Q: What does r²SCAN+rVV10//rev-vdW-DF2 give for the reaction CH2C(C)CH* → CH2C(C)C* + H* on Ru(10-15) (remark: not checked against measurements)?
A: The reaction energy with each species adsorbed separately is -0.21 eV.

Task: estimate the optB88-vdW//rev-vdW-DF2 result for N₂H₄(a) → 2 NH₂(a) over Mo(110) (remark: not checked against measurements).
Answer: reaction energy with each species adsorbed separately -2.70 eV